Computed values

Formula  Space group  Case  Theory  Result
monoclinic Ca2BiCrO6  P2_1/m, monoclinic  at 300 K  r2SCAN+U  median heat-carrier MFP 35 nm; median group velocity of heat-carrying phonons 3.2 km/s; median relaxation time τ of the heat carriers 8.1 ps
rhombohedral Ni2CrTi3(PO4)6  R3, rhombohedral  at 300 K  r2SCAN+U  wavenumber below which vibrational modes carry 50% of the heat current 60 1/cm; wavenumber below which vibrational modes carry 90% of the heat current 185 1/cm
tetragonal Al2SiTe  I-42d, tetragonal  -  r2SCAN+rVV10  phonon contribution to the Helmholtz free energy (T = 50 K) 43 meV atom⁻¹; phonon contribution to the Helmholtz free energy (T = 100 K) 40 meV atom⁻¹; phonon contribution to the Helmholtz free energy (T = 200 K) 24 meV atom⁻¹; phonon contribution to the Helmholtz free energy (T = 298 K) -1 meV atom⁻¹; phonon contribution to the Helmholtz free energy (T = 600 K) -118 meV atom⁻¹; phonon contribution to the Helmholtz free energy (T = 1000 K) -331 meV atom⁻¹
rhombohedral MgRhF6  R-3, rhombohedral  -  r2SCAN meta-GGA  phonon contribution to the Helmholtz free energy (T = 50 K) 57 meV atom⁻¹; phonon contribution to the Helmholtz free energy (T = 100 K) 56 meV atom⁻¹; phonon contribution to the Helmholtz free energy (T = 200 K) 45 meV atom⁻¹; phonon contribution to the Helmholtz free energy (T = 298 K) 27 meV atom⁻¹; phonon contribution to the Helmholtz free energy (T = 600 K) -68 meV atom⁻¹; phonon contribution to the Helmholtz free energy (T = 1000 K) -250 meV atom⁻¹
trigonal MoSeS  P-3m1, trigonal  -  r2SCAN+rVV10  percent expansion of the a axis for 1% volume expansion 0.08; percent c-axis strain at 1% volumetric strain 0.84
orthorhombic Ba3CaSe4  Cmmm, orthorhombic  -  r2SCAN+rVV10 and r2SCAN  Frohlich coupling strength for holes 2.69; hole polaron binding energy 64 meV; hole polaron effective mass 1.3 m0; averaged LO-phonon energy ELO 23 meV
hexagonal Rb3OI  P6_3/mmc, hexagonal  -  r2SCAN+rVV10  average on-site force constant of Rb 32 N/m; average on-site force constant of O 61 N/m; average on-site force constant of I 19 N/m
Mn2TeS6  C2/m  at 300 K  r2SCAN+rVV10  median heat-carrier MFP 55 nm; median group velocity of heat-carrying phonons 3.2 km/s; median relaxation time τ of the heat carriers 16 ps